HSE06 hybrid DFT run on zinc interstitial close to the amorphous HfO2/amorphous In3GaZn2O8 interface, 2.9 Å into the amorphous HfO2 from interface 2, bonded to 5 O at charge +2 (remark: one site in one model; shallow levels aren't counted) finished: most stable charge state over the full EF range of the a-In3GaZn2O8 bandgap = 2 e